DFT results

formula; case; method; remark; result
bare C54-TiSi2(001); W atom (bonded to 4 N, and to 2 Si of the surface) of intact adsorbed W(NtBu)2(NMe2)2, coverage 0.64 per nm²; RPBE ΔSCF on r2SCAN+rVV10 geometries; "not checked against measurements; the thin slab distorts; the surface is metastable, as it has a lower form; partly dissociated, with a bond stretched by over 18%; a bond of the surface opens; less sure for a transition metal in a compound"; core-level W 4f7/2 binding-energy shift (relative to W bonded to 4 N in gaseous W(NtBu)2(NMe2)2, after adding the adsorbate-free surface's work function) -2.22 eV
bare (-111) surface of monoclinic HfO2; "W atom (in F4W; bonded to 4 F, and to 2 O of the surface) of the adsorbed product of the step WF5* → WF4* + F* (earlier: WF6 dissociates at its bond to F), coverage = 0.76/nm2"; PBEsol ΔSCF on r2SCAN+rVV10 geometries; "not checked against measurements; the product may have lower forms; less sure, as electrons probably drifted into a level that the hole pulls down; less sure for a transition metal in a compound"; W 4f7/2 core-level shift with respect to W bound to 6 F atoms in gaseous WF6 -4.00 eV